DFT results

compound & case & functional & remark & result \\
\hline
the reaction Ir(CH2CHCH2)3* → Ir(CH2CHCH2)2(CH2CHCH)* + H* on Al/Ir-terminated IrAl(110) & - & harmonic transition-state theory on RPBE//rev-vdW-DF2 & the barrier may be too low, as DFT didn't follow the whole path & log10(k_rev/s⁻¹) at 300 °C, per site at unit coverages -2.9; common logarithm of the reaction probability per molecule striking the surface from the gas at 300 °C -11.8 \\
elementary step CCHCHCCHC* → CCHCHC* + CHC* on Rh(111) at an N precoverage of 4.0 nm⁻² & slab area 1.01 × 10⁻¹⁴ cm² per cell & harmonic transition-state theory on r²SCAN+rVV10//rev-vdW-DF2 & the same calculation in rev-vdW-DF2 missed its lab check on clean surfaces' barriers; the slab's lower magnetic state isn't used & log10(k_rev/s⁻¹) at 300 °C, per site at unit coverages 2.1 \\